Computed values

Within HSE, Ca<sub>4</sub>Mg<sub>4</sub>Si<sub>3</sub>Ge in #107 (biaxial ε<sub>∥</sub> = +1.5%, (001) plane) is found to have a theoretical electronic band gap of 0.48 eV.
Within B3PW91, Ba3SrTa2O9 in P63/m (at 3 GPa) is found to have a theoretical electronic band gap of 6.04 eV.